Task: estimate the PET-OMAD-S (machine-learned potential) result for PtPdIn (C2/m) (+1.8% shear strain between [010] and [001]).
Answer: strain energy per atom 1.060 meV/atom and τ 1.166 GPa

Task: estimate the SevenNet-l3i5 (machine-learned potential) result for ordered Mg0.4Zn0.6Se0.8Te0.2 (R3m, No. 160) (uniaxial ε_[1-100] = -3.6%, ε_⊥ = 0).
Answer: strain energy per atom 7.858 meV/atom and uniaxial stress (+ tensile, − compressive) -2.669 GPa

Q: What does PET-OMat-S+D3(BJ) (machine-learned potential) give for rock-salt GaN (Fm-3m) (-3% biaxial strain in the (111) plane)?
A: The strain energy per atom is 30.38 meV/atom and the average in-plane stress (σ_xx + σ_yy)/2 (tensile > 0) is -17.97 GPa.

Q: What does PET-OMAD-S (machine-learned potential) give for BaMgAl (I4/mmm) (-2% uniaxial strain along [110])?
A: The strain energy per atom is 1.698 meV/atom and the uniaxial stress (+ tensile, − compressive) is -0.880 GPa.